Calculated properties

Crystal & Case & Method & Remark & Result \\
\hline
the gas-phase reaction Si(NHtBu)(OMe)3 → Si(OMe)3 + NHtBu & - & a collision-limit estimate on CCSD(T)//PBE0-D3(BJ) & not checked against measurements & log10 of an upper bound on the high-pressure rate constant in s⁻¹ (200 °C) -30.4; log10 of an upper bound on the high-pressure rate constant in s⁻¹ (300 °C) -21.5; log10 of an upper bound on the high-pressure rate constant in s⁻¹ (400 °C) -15.2 \\
gas-phase reaction WCl4(OH)2 → WCl3(OH)2 + Cl & - & a collision-limit estimate on PBE0-D3(BJ) & not checked against measurements & log10 of an upper bound on the high-pressure rate constant in s⁻¹ (200 °C) -7.6; log10 of an upper bound on the high-pressure rate constant in s⁻¹ (300 °C) -3.2; log10 of an upper bound on the high-pressure rate constant in s⁻¹ (400 °C) -0.1 \\
gas-phase reaction MoCpMe(CO)3 → MoCp(CO)3 + Me & - & a collision-limit estimate on PBE0-D3(BJ) & not checked against measurements & log10 of an upper bound on the high-pressure rate constant in s⁻¹ (200 °C) -1.7; log10 of an upper bound on the high-pressure rate constant in s⁻¹ (300 °C) 1.8; log10 of an upper bound on the high-pressure rate constant in s⁻¹ (400 °C) 4.3 \\
gas-phase reaction InH2(SMe) → InH2 + SMe & - & a collision-limit estimate on ωB97M(2)//PBE0-D3(BJ) & not checked against measurements & log10 of an upper bound on the high-pressure rate constant in s⁻¹ (200 °C) -16.3; log10 of an upper bound on the high-pressure rate constant in s⁻¹ (300 °C) -10.4; log10 of an upper bound on the high-pressure rate constant in s⁻¹ (400 °C) -6.3 \\
gas-phase reaction CoCp(CO)(NCMe) → CoCp(NCMe) + CO & NCMe: acetonitrile & a collision-limit estimate on PBE0-D3(BJ) & not checked against measurements; a ground state's spin is unsure & log10 of an upper bound on the high-pressure rate constant in s⁻¹ (200 °C) 6.3; log10 of an upper bound on the high-pressure rate constant in s⁻¹ (300 °C) 8.5; log10 of an upper bound on the high-pressure rate constant in s⁻¹ (400 °C) 9.9 \\
gas-phase reaction RhCp(CO)(PEt3) → RhCp(PEt3) + CO & - & a collision-limit estimate on ωB97M-V//PBE0-D3(BJ) & not checked against measurements; a ground state's spin is unsure & log10 of an upper bound on the high-pressure rate constant in s⁻¹ (200 °C) -7.1; log10 of an upper bound on the high-pressure rate constant in s⁻¹ (300 °C) -2.7; log10 of an upper bound on the high-pressure rate constant in s⁻¹ (400 °C) 0.3 \\
gas-phase reaction Li(thd) → Li + thd & thd: 2,2,6,6-tetramethyl-3,5-heptanedionato & a collision-limit estimate on r2SCAN-D4//PBE0-D3(BJ) & not checked against measurements & log10 of an upper bound on the high-pressure rate constant in s⁻¹ (200 °C) -34.2; log10 of an upper bound on the high-pressure rate constant in s⁻¹ (300 °C) -25.1; log10 of an upper bound on the high-pressure rate constant in s⁻¹ (400 °C) -18.7 \\
gas-phase reaction Zr(vinyl)(OMe)3 → Zr(OMe)3 + vinyl & - & a collision-limit estimate on ωB97M(2)//PBE0-D3(BJ) & not checked against measurements & log10 of an upper bound on the high-pressure rate constant in s⁻¹ (200 °C) -17.4; log10 of an upper bound on the high-pressure rate constant in s⁻¹ (300 °C) -10.9; log10 of an upper bound on the high-pressure rate constant in s⁻¹ (400 °C) -6.4 \\
gas-phase reaction Al(NMe2)(OH)2 → Al(OH)2 + NMe2 & - & a collision-limit estimate on ωB97M(2)//PBE0-D3(BJ) & not checked against measurements & log10 of an upper bound on the high-pressure rate constant in s⁻¹ (200 °C) -23.6; log10 of an upper bound on the high-pressure rate constant in s⁻¹ (300 °C) -16.1; log10 of an upper bound on the high-pressure rate constant in s⁻¹ (400 °C) -10.9 \\
gas-phase reaction InMe2(OtBu) → InMe2 + OtBu & - & a collision-limit estimate on CCSD(T)//PBE0-D3(BJ) & not checked against measurements & log10 of an upper bound on the high-pressure rate constant in s⁻¹ (200 °C) -19.0; log10 of an upper bound on the high-pressure rate constant in s⁻¹ (300 °C) -12.3; log10 of an upper bound on the high-pressure rate constant in s⁻¹ (400 °C) -7.5 \\
gas-phase reaction Pd(PF3)4 → Pd(PF3)3 + PF3 & - & a collision-limit estimate on ωB97M-V//PBE0-D3(BJ) & not checked against measurements; at the collision or kT/h limit & log10 of an upper bound on the high-pressure rate constant in s⁻¹ (300 °C) 13.1 \\
gas-phase reaction [CdI2]2 → 2 CdI2 & - & a collision-limit estimate on CCSD(T)//PBE0-D3(BJ) & not checked against measurements & log10 of an upper bound on the high-pressure rate constant in s⁻¹ (200 °C) 7.4; log10 of an upper bound on the high-pressure rate constant in s⁻¹ (300 °C) 9.0; log10 of an upper bound on the high-pressure rate constant in s⁻¹ (400 °C) 10.2 \\
gas-phase reaction WF4(OH)2 → WF3(OH)2 + F & - & a collision-limit estimate on ωB97M(2)//PBE0-D3(BJ) & not checked against measurements & log10 of an upper bound on the high-pressure rate constant in s⁻¹ (200 °C) -32.7; log10 of an upper bound on the high-pressure rate constant in s⁻¹ (300 °C) -24.0; log10 of an upper bound on the high-pressure rate constant in s⁻¹ (400 °C) -18.0 \\
gas-phase reaction Hf(OH)4 → Hf(OH)3 + OH & - & a collision-limit estimate on ωB97M-V//PBE0-D3(BJ) & not checked against measurements & log10 of an upper bound on the high-pressure rate constant in s⁻¹ (200 °C) -42.9; log10 of an upper bound on the high-pressure rate constant in s⁻¹ (300 °C) -32.5; log10 of an upper bound on the high-pressure rate constant in s⁻¹ (400 °C) -25.3 \\
gas-phase reaction ZrCl3(OSiMe3) → ZrCl3 + OSiMe3 & - & a collision-limit estimate on CCSD(T)//PBE0-D3(BJ) & not checked against measurements & log10 of an upper bound on the high-pressure rate constant in s⁻¹ (200 °C) -43.5; log10 of an upper bound on the high-pressure rate constant in s⁻¹ (300 °C) -32.5; log10 of an upper bound on the high-pressure rate constant in s⁻¹ (400 °C) -24.8 \\
gas-phase reaction Cu(nacnac)(NH3) → Cu(nacnac) + NH3 & nacnac: N,N'-dimethyl-2,4-pentanediiminato & a collision-limit estimate on ωB97M-V//PBE0-D3(BJ) & not checked against measurements & log10 of an upper bound on the high-pressure rate constant in s⁻¹ (200 °C) 8.4; log10 of an upper bound on the high-pressure rate constant in s⁻¹ (300 °C) 9.8; log10 of an upper bound on the high-pressure rate constant in s⁻¹ (400 °C) 10.8 \\
gas-phase reaction CH2 → CH + H & - & a collision-limit estimate on CCSD(T)//PBE0-D3(BJ) & not checked against measurements & log10 of an upper bound on the high-pressure rate constant in s⁻¹ (200 °C) -30.1; log10 of an upper bound on the high-pressure rate constant in s⁻¹ (300 °C) -22.1; log10 of an upper bound on the high-pressure rate constant in s⁻¹ (400 °C) -16.4 \\
the gas-phase reaction MgCp2(NH3) → MgCp2 + NH3 & - & a collision-limit estimate on CCSD(T)//PBE0-D3(BJ) & not checked against measurements; at the collision or kT/h limit & log10 of an upper bound on the high-pressure rate constant in s⁻¹ (400 °C) 13.1 \\
gas-phase reaction Ta(vinyl)Cl4 → TaCl4 + vinyl & - & a collision-limit estimate on r2SCAN-D4//PBE0-D3(BJ) & not checked against measurements & log10 of an upper bound on the high-pressure rate constant in s⁻¹ (200 °C) -8.8; log10 of an upper bound on the high-pressure rate constant in s⁻¹ (300 °C) -4.0; log10 of an upper bound on the high-pressure rate constant in s⁻¹ (400 °C) -0.7 \\
the gas-phase reaction BMe2(nBu) → BMe2 + nBu & - & a collision-limit estimate on ωB97M(2)//PBE0-D3(BJ) & not checked against measurements & log10 of an upper bound on the high-pressure rate constant in s⁻¹ (200 °C) -26.9; log10 of an upper bound on the high-pressure rate constant in s⁻¹ (300 °C) -18.7; log10 of an upper bound on the high-pressure rate constant in s⁻¹ (400 °C) -12.9 \\
gas-phase reaction Zn(vinyl)Cl → ZnCl + vinyl & - & a collision-limit estimate on PBE0-D3(BJ) & not checked against measurements & log10 of an upper bound on the high-pressure rate constant in s⁻¹ (200 °C) -17.8; log10 of an upper bound on the high-pressure rate constant in s⁻¹ (300 °C) -11.5; log10 of an upper bound on the high-pressure rate constant in s⁻¹ (400 °C) -7.1 \\
the gas-phase reaction WF5(hmds) → WF5 + hmds & hmds: bis(trimethylsilyl)amido & a collision-limit estimate on CCSD(T)//PBE0-D3(BJ) & not checked against measurements & log10 of an upper bound on the high-pressure rate constant in s⁻¹ (200 °C) -17.9; log10 of an upper bound on the high-pressure rate constant in s⁻¹ (300 °C) -11.0; log10 of an upper bound on the high-pressure rate constant in s⁻¹ (400 °C) -6.1 \\
gas-phase reaction SbCl3(NH3) → SbCl3 + NH3 & - & a collision-limit estimate on ωB97M(2)//PBE0-D3(BJ) & not checked against measurements & log10 of an upper bound on the high-pressure rate constant in s⁻¹ (200 °C) 12.2; log10 of an upper bound on the high-pressure rate constant in s⁻¹ (300 °C) 12.9 \\
gas-phase reaction InCl2(acac) → InCl2 + acac & acac: acetylacetonato & a collision-limit estimate on PBE0-D3(BJ) & not checked against measurements & log10 of an upper bound on the high-pressure rate constant in s⁻¹ (200 °C) -17.9; log10 of an upper bound on the high-pressure rate constant in s⁻¹ (300 °C) -11.1; log10 of an upper bound on the high-pressure rate constant in s⁻¹ (400 °C) -6.4 \\